DFT results

r2SCAN predicts that the (101) face of tetragonal Cs4Ta3VN8 (P-4, no. 81) (remark: may be polar) has a surface energy σ of 1.35 J/m².

r2SCAN predicts that tetragonal Li2PrGe2 (I4/mmm, no. 139) has a heat of formation of -0.66 eV atom⁻¹.

r2SCAN predicts that the (001) face of tetragonal CaScAl (I4/mmm, no. 139) has a work function of 2.61 eV.

r2SCAN+rVV10 gives a neutral N vacancy in Ca2AuN (Cmcm) a change in net magnetic moment per vacancy of 0.00 Bohr magnetons.

r2SCAN gives tetragonal KTi4SiO2Te2 (P4/mmm, no. 123) a V/N of 19.5 Å³/atom.

G0W0@r2SCAN predicts that tetragonal KGaO2 (I-42d, no. 122) (against: CdTe) has a calculated G₀W₀ gap of 5.72 eV.

derived from HSE06, and from the study of doping limits (r2SCAN+rVV10, against HSE06's band edges) predicts that orthorhombic Li2GeSe3 (Cmc21, no. 36) has a Fermi energy range ΔE_F between the two doping limits of 1.15 eV.

r2SCAN gives tetragonal PtZn15Sn8Si8P32 (P-4, no. 81) a modulus of rigidity (G) of 49 GPa and a modulus of elasticity in tension of 123 GPa.

RPBE gives the (001) face of monoclinic SrLa4O7 (C2/m, no. 12) a ΔE_H (RPBE) of 1.07 eV.

r2SCAN predicts that the (001) face of triclinic SrCaYTaO6 (P-1, no. 2) (terminated at a different atomic plane) has a surface energy σ of 1.21 J/m².

HSE06 predicts that monoclinic Cd2BeTe3 (P21/c, no. 14) has a calculated minimum vertical gap between the valence and conduction bands of 2.32 eV.

G0W0 with the Bethe-Salpeter equation (from r2SCAN) predicts that inverse spinel Cd2SnO4 (Imma) has a calculated optical gap E_opt from G_0W_0 plus the Bethe-Salpeter equation of 1.88 eV, a lowest direct exciton energy (G0W0+BSE) of 1.91 eV and a calculated electron–hole binding energy counted in the optical gap E_opt of 0.16 eV.

r2SCAN+rVV10 predicts that the (100) face of triclinic In2SiS3 (P-1, no. 2) has a surface energy σ of 0.25 J/m².

r2SCAN predicts that CoZr2SnTe2 (P-4m2) has a calculated bandgap of 0.00 eV.

HSE06 gives monoclinic B25C6N25 (Pm, no. 6) a calculated bandgap of 0.55 eV.

r2SCAN gives tetragonal Hf8Ge7Te8 (P-4m2, no. 115) (spin-restricted) a calculated bandgap of 0.00 eV.